Calculations on inverse Heusler Mn2RuSn (space group F-43m, no. 216) with PBEsol yield a maximum atom-resolved spin moment of 2.948 Bohr magnetons.

With HSE12s, we obtain for paramontroseite vanadium dioxide (+2.4% (010) biaxial strain) a maximum atom-resolved spin moment of 0.888 Bohr magnetons, an E_strained − E_unstrained of 12.12 meV per atom and a mean in-plane stress σ_∥ (positive = tensile) of 7.485 GPa.

Calculations on MnPtSe4 (space group P-1, no. 2) with HSE06 yield a maximum atom-resolved spin moment of 3.793 Bohr magnetons.

Calculations on LiLa2FeO6 (space group R-3) with r²SCAN (remark: not the ground state) yield a maximum atom-resolved spin moment of 2.461 Bohr magnetons.

Calculations on CrSbF6 (space group R-3, no. 148) with PBEsol+SOC yield a maximum atom-resolved spin moment of 2.799 Bohr magnetons and a magnitude of the largest atomic orbital magnetic moment of 0.043 Bohr magnetons.

Calculations on GdTaO4 (gadolinium tantalate) (space group P2/c, no. 13) (+1% (001) biaxial strain) with PBEsol+SOC yield a maximum atom-resolved spin moment of 6.743 Bohr magnetons and a magnitude of the largest atomic orbital magnetic moment of 0.015 Bohr magnetons.

Calculations on BaIr (space group R-3m) (at 2 GPa) with r²SCAN yield a maximum atom-resolved spin moment of 0.540 Bohr magnetons.

With r2SCAN+rVV10, we obtain for CaIrPtO6 (space group P312, no. 149) a maximum atom-resolved spin moment of 1.161 Bohr magnetons.